When the intermediate in the aqueous cleavage of the Si-O bond of Si(CH3)2-O in the ring Si(CH3)2O(SiH2O) (a cluster model of a low-k organosilicate) by F⁻ (3 further explicit waters, etchant at 1 mol/L, associative path; at this point: adduct) is calculated with B3LYP-D4/C-PCM, the Si–O distance to the leaving group is 1.956 Å, the new Si–F bond length is 1.787 Å and the angle between the newly formed bond and the leaving-group bond is 168 deg.
When the reactant complex of the gas-phase silylation Cu(P(CH3)3)(acac) + Si2H6 → Cu(P(CH3)3)(SiH3) + SiH3OC(CH3)(CHC(CH3)(O)) (singlet; acac: acetylacetonate) is calculated with ωB97X-D3(BJ), the Si-O bond distance (bond that forms during the reaction) is 2.83 Å and the bond order (Mayer) of the Si–O bond formed on going from reactants to products is 0.04.